DFT results

PBEsol (partly with r2SCAN force constants) + T-matrix and Boltzmann transport predicts that La_{Ga} in α-gallium(III) oxide (neutral, La relaxed off-center, defect concentration 1 × 10²⁰ cm⁻³) (remark: the same calculation in r2SCAN missed its lab check; the change in the bonds probably reaches beyond the atoms calculated) has an average phonon-defect relaxation rate 1/τ at 1.5 THz, mass mismatch only of 0.36 ns⁻¹, an average phonon-defect relaxation rate 1/τ at 2 THz, mass mismatch only of 1.6 ns⁻¹, an average phonon-defect relaxation rate 1/τ at 3 THz, mass mismatch only of 29 ns⁻¹, an average phonon-defect relaxation rate 1/τ at 4 THz, mass mismatch only of 41 ns⁻¹, an average phonon-defect relaxation rate 1/τ at 6 THz, mass mismatch only of 31 ns⁻¹ and an average phonon-defect relaxation rate 1/τ at 8 THz, mass mismatch only of 26 ns⁻¹.
HSE06 (partly with r2SCAN force constants) + T-matrix and Boltzmann transport predicts that Au_{In} in indium gallium zinc oxide [R3m, No. 160] (ordered structure, neutral charge state, defect concentration 1×10²⁰ cm⁻³) (remark: the same calculation in r2SCAN missed its lab check; the real, disordered material conducts heat much less well) has an average phonon-defect relaxation rate 1/τ at 0.5 THz, mass mismatch only of 0.0079 ns⁻¹, an average phonon-defect relaxation rate 1/τ at 1 THz, mass mismatch only of 0.14 ns⁻¹, an average phonon-defect relaxation rate 1/τ at 1.5 THz, mass mismatch only of 0.99 ns⁻¹, an average phonon-defect relaxation rate 1/τ at 2 THz, mass mismatch only of 8.1 ns⁻¹, an average phonon-defect relaxation rate 1/τ at 3 THz, mass mismatch only of 17 ns⁻¹ and an average phonon-defect relaxation rate 1/τ at 4 THz, mass mismatch only of 33 ns⁻¹.
r2SCAN + T-matrix and Boltzmann transport predicts that B on In's site in bixbyite In2O3 [Ia-3] (C2-symmetric In site, charge +3, 1 unpaired electron, B relaxed off the site, no free-carrier scattering, 1e20 defects/cm³) (remark: this method missed its lab check on dopants that give free carriers; leaves out scattering by the defect's spin or reorientation) has an average phonon-defect relaxation rate 1/τ at 0.5 THz, mass mismatch only of 0.012 ns⁻¹, an average phonon-defect relaxation rate 1/τ at 1 THz, mass mismatch only of 0.18 ns⁻¹, an average phonon-defect relaxation rate 1/τ at 1.5 THz, mass mismatch only of 0.85 ns⁻¹, an average phonon-defect relaxation rate 1/τ at 2 THz, mass mismatch only of 2.5 ns⁻¹, an average phonon-defect relaxation rate 1/τ at 3 THz, mass mismatch only of 11 ns⁻¹ and an average phonon-defect relaxation rate 1/τ at 4 THz, mass mismatch only of 35 ns⁻¹.
HSE06 (partly with r2SCAN force constants) + T-matrix and Boltzmann transport gives N_{O} in wurtzite zinc oxide [P63mc, No. 186] (charge state q = 0, spin S = 1/2, defect density 1×10²⁰ cm⁻³) (remark: the same calculation in r2SCAN missed its lab check; leaves out scattering by the defect's spin or reorientation; the change in the bonds probably reaches beyond the atoms calculated; the longest shear waves are probably too slow) an average phonon-defect relaxation rate 1/τ at 0.5 THz, mass mismatch only of 9.8e-06 ns⁻¹ and an average phonon-defect relaxation rate 1/τ at 1 THz, mass mismatch only of 0.00014 ns⁻¹.
HSE06 (partly with r2SCAN force constants) + T-matrix and Boltzmann transport gives Nb_{Ge} in diamond-cubic germanium (q = +1, Nb relaxed off-site to a vacancy–interstitial-like geometry, no electron–phonon scattering, defect density 1e20 cm⁻³) (remark: the same calculation in r2SCAN missed its lab check on dopants that give free carriers; rough, as its electronic state depends on the k-points; the force constants are rough) an average phonon-defect relaxation rate 1/τ at 0.5 THz, mass mismatch only of 0.00083 ns⁻¹, an average phonon-defect relaxation rate 1/τ at 1 THz, mass mismatch only of 0.016 ns⁻¹, an average phonon-defect relaxation rate 1/τ at 1.5 THz, mass mismatch only of 0.12 ns⁻¹, an average phonon-defect relaxation rate 1/τ at 2 THz, mass mismatch only of 1.1 ns⁻¹, an average phonon-defect relaxation rate 1/τ at 3 THz, mass mismatch only of 2.2 ns⁻¹ and an average phonon-defect relaxation rate 1/τ at 4 THz, mass mismatch only of 1.0 ns⁻¹.
PBEsol (partly with r2SCAN force constants) + T-matrix and Boltzmann transport predicts that Hf_{In} in w-indium nitride (charge +1, defect conc. 1E20 cm-3, w/o free-carrier scattering) (remark: the same calculation in r2SCAN missed its lab check on dopants that give free carriers; the host's gap nearly or wholly closes in this functional) has an average phonon-defect relaxation rate 1/τ at 0.5 THz, mass mismatch only of 0.0069 ns⁻¹, an average phonon-defect relaxation rate 1/τ at 1 THz, mass mismatch only of 0.13 ns⁻¹, an average phonon-defect relaxation rate 1/τ at 1.5 THz, mass mismatch only of 0.88 ns⁻¹, an average phonon-defect relaxation rate 1/τ at 2 THz, mass mismatch only of 5.2 ns⁻¹, an average phonon-defect relaxation rate 1/τ at 3 THz, mass mismatch only of 16 ns⁻¹ and an average phonon-defect relaxation rate 1/τ at 4 THz, mass mismatch only of 12 ns⁻¹.
r2SCAN + T-matrix and Boltzmann transport gives H_{C} in 4H-silicon carbide [P63mc, No. 186] (4H polytype, H displaced from the quasi-cubic C site, q = -1, defect density 1e20 cm^-3, without phonon-carrier scattering) (remark: this method missed its lab check on dopants that give free carriers; rough, as a distortion around the defect is nearly unstable) an average phonon-defect relaxation rate 1/τ at 2 THz, mass mismatch only of 0.010 ns⁻¹, an average phonon-defect relaxation rate 1/τ at 3 THz, mass mismatch only of 0.051 ns⁻¹, an average phonon-defect relaxation rate 1/τ at 4 THz, mass mismatch only of 0.16 ns⁻¹, an average phonon-defect relaxation rate 1/τ at 6 THz, mass mismatch only of 0.79 ns⁻¹, an average phonon-defect relaxation rate 1/τ at 8 THz, mass mismatch only of 2.6 ns⁻¹ and an average phonon-defect relaxation rate 1/τ at 12 THz, mass mismatch only of 5.8 ns⁻¹.